| Compound | Case | Method | Remark | Result |
|---|---|---|---|---|
| amorphous indium gallium zinc oxide with an atomic ratio of In:Ga:Zn = 1:1:4 | Zn atom (neighbours O at 1.84, 1.85 and 1.96 Å; nearest metal Zn at 2.77 Å; 3.69 Å from the defect) at an O vacancy (charge +2; the missing O was bonded to 1 Ga and 3 Zn; nearest metals Ga at 1.8 Å, Zn at 2.0 Å, Zn at 2.3 Å, Zn at 2.5 Å and Ga at 2.9 Å) | HSE06 on r2SCAN geometries | such values missed their lab check; a learned potential made the glass | C_Q(⁶⁷Zn) 55.8 MHz; η (EFG) 0.55 |
| amorphous indium gallium zinc oxide with an atomic ratio of In:Ga:Zn = 1:2:1 | Zn atom (bonded to 4 O and 1 H; to 6 O without the defect; 2.05 Å from the defect) at an O vacancy holding two H (charge 0; as two H on metals; the missing O was bonded to 2 Ga and 1 Zn; nearest metals Ga at 1.7 Å, Zn at 2.6 Å, Ga at 2.6 Å, Ga at 3.1 Å and Ga at 3.1 Å) | LAK on r2SCAN geometries | such values missed their lab check; a learned potential made the glass; includes a lasting rearrangement of the glass | C_Q(⁶⁷Zn) 19.0 MHz |
| amorphous indium gallium zinc oxide with an atomic ratio of In:Ga:Zn = 1:3:6 | Zn atom (neighbours O at 1.92, 1.96, 2.05 and 2.13 Å; nearest metal Zn at 2.59 Å; 3.98 Å from the defect) at interstitial H (charge +1; as a hydroxyl; nearest metals Zn at 2.3 Å, Zn at 2.4 Å, Ga at 2.5 Å, Zn at 2.6 Å and Ga at 2.7 Å) | HSE06 on r2SCAN geometries | such values missed their lab check; a learned potential made the glass; the sign means little, as η is near 1 | C_Q(⁶⁷Zn) 22.0 MHz; η (EFG) 0.99 |
| amorphous Ga-Zn oxide (Ga:Zn = 1:2) | Zn atom (bonded to 5 O; to 4 O without the defect; 3.74 Å from the defect) at interstitial H (charge -1; as a hydroxyl; nearest metals Ga at 2.3 Å, Zn at 2.4 Å, Zn at 2.6 Å, Zn at 2.7 Å and Zn at 3.0 Å) | r2SCAN | such values missed their lab check; a learned potential made the glass; metals trap two of the electrons, and in HSE06 such forms are almost never as stable as charge +1; includes a lasting rearrangement of the glass | C_Q(⁶⁷Zn) 13.8 MHz; η (EFG) 0.73 |
| Ga-Zn-O in the amorphous phase (Ga:Zn at. ratio 1:5) | Zn atom (bonded to 4 O; 3.09 Å from the defect) at interstitial H (charge -1; as a hydroxyl; nearest metals Zn at 2.4 Å, Ga at 2.4 Å, Zn at 2.5 Å, Zn at 2.7 Å and Zn at 2.7 Å) | HSE06 on r2SCAN geometries | such values missed their lab check; a learned potential made the glass; metals trap two of the electrons, and in HSE06 such forms are almost never as stable as charge +1; includes a lasting rearrangement of the glass | C_Q(⁶⁷Zn) 25.8 MHz |
| In-Zn-O in the amorphous phase (In:Zn at. ratio 1:3) | Zn atom (bonded to 4 O; 3.72 Å from the defect) at interstitial H (charge -1; as H on metal; nearest metals Zn at 1.6 Å, Zn at 1.9 Å, In at 2.2 Å, Zn at 3.0 Å and Zn at 3.1 Å) | HSE06 on r2SCAN geometries | such values missed their lab check; a learned potential made the glass; usually not the lowest form at this charge | C_Q(⁶⁷Zn) 24.7 MHz |
| amorphous In-Ga-Zn oxide (In:Ga:Zn = 1:3:2) | Zn atom (neighbours O at 1.95, 2.01 and 2.08 Å; H at 1.63 Å; nearest metal Zn at 2.64 Å; 1.63 Å from the defect) at an O vacancy holding one H (charge +1; as H on metal; the missing O was bonded to 1 Ga and 3 Zn; nearest metals Zn at 1.9 Å, Zn at 1.9 Å, Ga at 2.4 Å, Zn at 3.0 Å and Ga at 3.4 Å) | r2SCAN | such values missed their lab check; a learned potential made the glass | C_Q(⁶⁷Zn) 22.0 MHz; η (EFG) 0.86 |
| amorphous In-Zn oxide (In:Zn = 1:5) | Zn atom (bonded to 4 O; 3.18 Å from the defect) at an O vacancy holding one H (charge +1; as H on metal; the missing O was bonded to 2 In and 2 Zn; nearest metals Zn at 2.0 Å, Zn at 2.0 Å, In at 2.2 Å, In at 2.9 Å and Zn at 3.2 Å) | r2SCAN | such values missed their lab check; a learned potential made the glass | C_Q(⁶⁷Zn) 15.9 MHz; η (EFG) 0.11 |